{"formula": "Na7Al2Sb5", "sg": "P2_1/m", "xc": "r2SCAN+rVV10", "mean Bader atomic volume of sodium [Å³]": 10.7, "mean Bader atomic volume of aluminum [Å³]": 11.5, "mean Bader atomic volume of antimony [Å³]": 54.8}
{"formula": "Tl3BiPu3Se8", "sg": "R-3m", "xc": "r2SCAN+rVV10", "mean Bader atomic volume of thallium [Å³]": 31.8, "mean Bader atomic volume of bismuth [Å³]": 24.1, "mean Bader atomic volume of plutonium [Å³]": 21.0, "mean Bader atomic volume of selenium [Å³]": 34.6}
{"formula": "Ti4W2Ge3C3", "sg": "C2/c", "xc": "DFT (r2SCAN)", "mean Bader atomic volume of titanium [Å³]": 9.1, "mean Bader atomic volume of tungsten [Å³]": 14.2, "mean Bader atomic volume of germanium [Å³]": 19.7, "mean Bader atomic volume of carbon [Å³]": 11.5}
{"formula": "Y3Rh2", "sg": "R-3", "xc": "DFT (r2SCAN)", "mean Bader atomic volume of yttrium [Å³]": 17.9, "mean Bader atomic volume of rhodium [Å³]": 31.5}
{"formula": "Ni2VS4", "sg": "Imma", "xc": "DFT (r2SCAN)", "mean Bader atomic volume of nickel [Å³]": 11.0, "mean Bader atomic volume of vanadium [Å³]": 9.0, "mean Bader atomic volume of sulfur [Å³]": 20.1}
{"formula": "Ba6RhPdAg2", "sg": "P2_1/c", "xc": "DFT (r2SCAN)", "mean Bader atomic volume of barium [Å³]": 36.1, "mean Bader atomic volume of rhodium [Å³]": 40.7, "mean Bader atomic volume of palladium [Å³]": 42.0, "mean Bader atomic volume of silver [Å³]": 50.5}
{"formula": "C13H7Cl3O2", "sg": "P-1", "xc": "r2SCAN+rVV10", "mean Bader atomic volume of carbon [Å³]": 9.8, "mean Bader atomic volume of hydrogen [Å³]": 6.6, "mean Bader atomic volume of oxygen [Å³]": 15.5, "mean Bader atomic volume of chlorine [Å³]": 30.0}
{"formula": "Pd3Cu2Zn4", "sg": "C2/m", "xc": "DFT (r2SCAN)", "mean Bader atomic volume of palladium [Å³]": 16.7, "mean Bader atomic volume of copper [Å³]": 12.2, "mean Bader atomic volume of zinc [Å³]": 11.8}
{"formula": "CoP3O9", "sg": "Pccn", "xc": "r2SCAN+U", "mean Bader atomic volume of cobalt [Å³]": 7.4, "mean Bader atomic volume of phosphorus [Å³]": 2.8, "mean Bader atomic volume of oxygen [Å³]": 15.9}
{"formula": "La3RuCu", "sg": "C2/m", "xc": "DFT (r2SCAN)", "mean Bader atomic volume of lanthanum [Å³]": 26.8, "mean Bader atomic volume of ruthenium [Å³]": 27.4, "mean Bader atomic volume of copper [Å³]": 26.4}
{"formula": "BaRhInSn", "sg": "R3m", "xc": "DFT (r2SCAN)", "mean Bader atomic volume of barium [Å³]": 30.6, "mean Bader atomic volume of rhodium [Å³]": 25.9, "mean Bader atomic volume of indium [Å³]": 28.7, "mean Bader atomic volume of tin [Å³]": 28.5}
{"formula": "V2O3(OH)", "sg": "Pm", "xc": "r2SCAN+U", "mean Bader atomic volume of vanadium [Å³]": 7.4, "mean Bader atomic volume of oxygen [Å³]": 11.8, "mean Bader atomic volume of hydrogen [Å³]": 1.4}
{"formula": "BaSrSn2Sb", "sg": "Imm2", "xc": "r2SCAN+rVV10", "mean Bader atomic volume of barium [Å³]": 30.4, "mean Bader atomic volume of strontium [Å³]": 22.1, "mean Bader atomic volume of tin [Å³]": 39.6, "mean Bader atomic volume of antimony [Å³]": 47.7}
{"formula": "Ba2Pd6BiP", "sg": "Pmmn", "xc": "DFT (r2SCAN)", "mean Bader atomic volume of barium [Å³]": 25.9, "mean Bader atomic volume of palladium [Å³]": 22.2, "mean Bader atomic volume of bismuth [Å³]": 27.5, "mean Bader atomic volume of phosphorus [Å³]": 13.3}
{"formula": "CsNaNbOF5", "sg": "Pbcn", "xc": "DFT (r2SCAN)", "mean Bader atomic volume of cesium [Å³]": 35.3, "mean Bader atomic volume of sodium [Å³]": 8.2, "mean Bader atomic volume of niobium [Å³]": 9.0, "mean Bader atomic volume of oxygen [Å³]": 18.9, "mean Bader atomic volume of fluorine [Å³]": 16.5}
{"formula": "Cs3PbNp3S8", "sg": "R-3m", "xc": "r2SCAN+rVV10", "mean Bader atomic volume of cesium [Å³]": 37.7, "mean Bader atomic volume of lead [Å³]": 24.5, "mean Bader atomic volume of neptunium [Å³]": 20.1, "mean Bader atomic volume of sulfur [Å³]": 32.5}
{"formula": "Mn4Rh8Ga3Ge", "sg": "R-3m", "xc": "DFT (r2SCAN)", "mean Bader atomic volume of manganese [Å³]": 9.9, "mean Bader atomic volume of rhodium [Å³]": 16.5, "mean Bader atomic volume of gallium [Å³]": 11.3, "mean Bader atomic volume of germanium [Å³]": 12.6}
{"formula": "Cs2NaTlAs2", "sg": "Ibam", "xc": "r2SCAN+rVV10", "mean Bader atomic volume of cesium [Å³]": 40.7, "mean Bader atomic volume of sodium [Å³]": 10.3, "mean Bader atomic volume of thallium [Å³]": 26.2, "mean Bader atomic volume of arsenic [Å³]": 41.6}
{"formula": "La6IrP2S3", "sg": "C2/m", "xc": "r2SCAN+rVV10", "mean Bader atomic volume of lanthanum [Å³]": 22.2, "mean Bader atomic volume of iridium [Å³]": 32.8, "mean Bader atomic volume of phosphorus [Å³]": 31.2, "mean Bader atomic volume of sulfur [Å³]": 29.4}
{"formula": "CaBi2O4", "sg": "Cm", "xc": "DFT (r2SCAN)", "mean Bader atomic volume of calcium [Å³]": 12.5, "mean Bader atomic volume of bismuth [Å³]": 20.6, "mean Bader atomic volume of oxygen [Å³]": 16.6}
{"formula": "K3ErV2O8", "sg": "P-3m1", "xc": "DFT (r2SCAN)", "mean Bader atomic volume of potassium [Å³]": 19.4, "mean Bader atomic volume of erbium [Å³]": 12.6, "mean Bader atomic volume of vanadium [Å³]": 7.5, "mean Bader atomic volume of oxygen [Å³]": 17.4}
{"formula": "Mg4Au5Sn", "sg": "P4/mmm", "xc": "DFT (r2SCAN)", "mean Bader atomic volume of magnesium [Å³]": 5.7, "mean Bader atomic volume of gold [Å³]": 28.0, "mean Bader atomic volume of tin [Å³]": 20.6}
{"formula": "SrCu6Si2", "sg": "P4/mmm", "xc": "DFT (r2SCAN)", "mean Bader atomic volume of strontium [Å³]": 17.0, "mean Bader atomic volume of copper [Å³]": 13.1, "mean Bader atomic volume of silicon [Å³]": 18.4}
{"formula": "ErSF", "sg": "P4/nmm", "xc": "DFT (r2SCAN)", "mean Bader atomic volume of erbium [Å³]": 13.1, "mean Bader atomic volume of sulfur [Å³]": 22.9, "mean Bader atomic volume of fluorine [Å³]": 10.9}
{"formula": "Mg4Ni", "sg": "I4/m", "xc": "DFT (r2SCAN)", "mean Bader atomic volume of magnesium [Å³]": 10.5, "mean Bader atomic volume of nickel [Å³]": 51.1}
{"formula": "Sc4Hf2C3S3", "sg": "C2/c", "xc": "DFT (r2SCAN)", "mean Bader atomic volume of scandium [Å³]": 9.8, "mean Bader atomic volume of hafnium [Å³]": 12.3, "mean Bader atomic volume of carbon [Å³]": 16.8, "mean Bader atomic volume of sulfur [Å³]": 22.5}
{"formula": "Sr2Au17", "sg": "R-3m", "xc": "DFT (r2SCAN)", "mean Bader atomic volume of strontium [Å³]": 18.5, "mean Bader atomic volume of gold [Å³]": 20.1}
{"formula": "La2Zn4GaGe3", "sg": "P-4m2", "xc": "DFT (r2SCAN)", "mean Bader atomic volume of lanthanum [Å³]": 22.8, "mean Bader atomic volume of zinc [Å³]": 15.8, "mean Bader atomic volume of gallium [Å³]": 19.3, "mean Bader atomic volume of germanium [Å³]": 22.8}
{"formula": "Lu5Ir3", "sg": "P6_3/mcm", "xc": "DFT (r2SCAN)", "mean Bader atomic volume of lutetium [Å³]": 15.8, "mean Bader atomic volume of iridium [Å³]": 31.2}
{"formula": "Ti5Si2P", "sg": "I4/mcm", "xc": "DFT (r2SCAN)", "mean Bader atomic volume of titanium [Å³]": 11.6, "mean Bader atomic volume of silicon [Å³]": 19.6, "mean Bader atomic volume of phosphorus [Å³]": 22.4}
{"formula": "PtInGa4", "sg": "P2_1/m", "xc": "DFT (r2SCAN)", "mean Bader atomic volume of platinum [Å³]": 22.4, "mean Bader atomic volume of indium [Å³]": 20.3, "mean Bader atomic volume of gallium [Å³]": 17.0}
{"formula": "C22H16Cl2CuN8O8", "sg": "P-1", "xc": "r2SCAN+rVV10", "mean Bader atomic volume of copper [Å³]": 9.9, "mean Bader atomic volume of carbon [Å³]": 9.9, "mean Bader atomic volume of oxygen [Å³]": 17.3, "mean Bader atomic volume of nitrogen [Å³]": 12.7, "mean Bader atomic volume of hydrogen [Å³]": 5.7, "mean Bader atomic volume of chlorine [Å³]": 5.4}